According to HSE06-D3(BJ)//r²SCAN+rVV10, tetrakis(dimethylamido)molybdenum adsorbed on a full inhibitor layer of acetic acid (bound by AcOH + OH* → C2H3O2* + H2O; 3.4 per nm²), less one molecule per cell, on amorphous SiO2 surface bearing 4.1 OH groups per nm² (1.45 nm² cell) (remark: not checked against measurements; one patch of a glass that a learned potential made; the slab has a lower form) has an E_ads of the molecule (negative = bound) of -0.49 eV.
At the optB88-vdW//r²SCAN+rVV10 level, tetrakis(ethylmethylamido)hafnium adsorbed on a full inhibitor layer of butanethiol (bound by BuSH → C4H9* + S* + ½ H2; 2.7 per nm²), less one molecule per cell, on clean tungsten (110) surface (1.48 nm² cell) (remark: not checked against measurements) shows an E_ads of the molecule (negative = bound) of -1.41 eV.